r2SCAN+rVV10 predicts that a loss peak (mostly the antisymmetric C-H stretch of CH3 bonded to Si) in the infrared difference spectrum (after less before, reacting groups only, field normal to the surface, 20 cm-1 line width) of the step SiH2CH3* → SiH* + CH4(g) (at two bonded surface atoms (Si-SiH2CH3 and Si-H)) on otherwise hydrogen-covered silicon (110) face (lateral cell size 1.3 nm²) (remark: the product may have lower forms) has an ω_harm of 3115 cm⁻¹.